Simulation summary

formula & system & theory & remark & result \\
\hline
short-circuited capacitor of tetragonal P4mm KNbO$_{3}$(001) with Ru-terminated RuAl(001) electrodes & 16 cation planes thick, ending in NbO2 below and KO above, CsCl-type RuAl strained to fit the film, abrupt single-domain model, polarized away from the top interface, planes counted from the interface that the polarization points away from & r2SCAN+rVV10 & not checked against measurements; the electrode is strained by up to 5.8% & PDOS of cation plane 13 at the Fermi level 0.0016 per eV per cation; PDOS of cation plane 14 at the Fermi level 0.13 per eV per cation; PDOS of cation plane 15 at the Fermi level 0.0090 per eV per cation; PDOS of cation plane 16 at the Fermi level 0.14 per eV per cation \\
short-circuited Cr/PbZr$_{0.5}$Ti$_{0.5}$O$_{3}$/Cr heterostructure (tetragonal P4mm film, all layers (001)-oriented) & 17 cation planes thick, ending in PbO, ordered alloy, bcc Cr strained to fit the film, abrupt single-domain model, planes counted from the interface that the polarization points away from & r2SCAN+rVV10 & not checked against measurements & PDOS of cation plane 13 at the Fermi level 0.00054 per eV per cation; PDOS of cation plane 14 at the Fermi level 0.0019 per eV per cation; PDOS of cation plane 15 at the Fermi level 0.011 per eV per cation; PDOS of cation plane 16 at the Fermi level 0.28 per eV per cation; PDOS of cation plane 17 at the Fermi level 0.16 per eV per cation \\